PET-MAD-S 1.6 (machine-learned potential) predicts that monoclinic AgAlCuGaSe4 (No. 6) has a formation energy of -0.62 eV/atom.
PBEsol gives monoclinic Au4Co4Hf3Ti5 (No. 8) a formation energy of -0.41 eV/atom.